{"formula": "LaScSe2", "sg": "R3m", "case": "on the lattice of YScSe2", "xc": "DFT (PBEsol)", "remark": "doubtful", "free-carrier plasma energy in the ab plane [eV]": 2.899, "ħω_p,c [eV]": 2.110}